Compound, Symmetry, System, observed, Theory, Remark, Result
SC16 gallium arsenide(110) surface, -, 12.2 Å film, "GaAs (F-43m): surface energy = 0.87 J/m² ((110) face, fracture energy, fracture experiments)", PBEsol, doubtful: it includes the strain energy of another functional's geometry, surface energy per unit area 0.72 J/m²
Co2Ni2Cu(10-11) surface, #166, 4.2 Å film, -, PBEsol, -, electronic DOS in a window of about ±0.2 eV centered on the Fermi energy 1.296 states/eV per atom; near-EF spin polarization -73.62 %; maximum spin magnetic moment on a single atom 1.806 Bohr magnetons
Ru2Rh3Co3, P3m1, "Zn substituting for Rh (site 1 of 3), 16.7% Zn", -, LDA (VWN), -, electronic DOS in a window of about ±0.4 eV centered on the Fermi energy 1.233 states/eV per atom; near-EF spin polarization -14.85 %; total spin moment ms of the cell 9.924 Bohr magnetons; maximum spin magnetic moment on a single atom 1.720 Bohr magnetons
epsilon-dititanium nitride(100) surface, #136, 5.0 Å film, -, PBEsol, -, electronic DOS in a window of about ±0.2 eV centered on the Fermi energy 1.508 states/eV per atom
In2GaAlN4, #82, "Sn at the In position (site 2 of 2), 1 in 8", -, PBEsol, -, length of lattice vector a 4.740 Å; c-axis lattice parameter 9.311 Å; average bond length at the dopant site (4 nearest neighbors) 2.120 Å; volumetric strain based on volume per atom 0.681 %
Al4P2S3, P-6m2, "(11-20) surface, 15.1 Å film", -, PBE, -, work function φ 4.93 eV
Ti2AgZn, P4/mmm, "(110) surface, 6.0 Å film", -, PBEsol, -, electronic DOS in a window of about ±0.2 eV centered on the Fermi energy 1.329 states/eV per atom; near-EF spin polarization -5.10 %; maximum spin magnetic moment on a single atom 0.109 Bohr magnetons
In3GaO6, R3, "Sn substituting for In (site 2 of 3), 1 in 12", -, PBEsol, -, length of lattice vector a 5.406 Å; c-axis lattice parameter 14.25 Å; average bond length at the dopant site (6 nearest neighbors) 2.118 Å; volumetric strain based on volume per atom 0.664 %